r2SCAN predicts that ThPTe (space group P4/nmm) has a density of states within about 0.4 eV of the Fermi level of 0.235 states/eV per atom.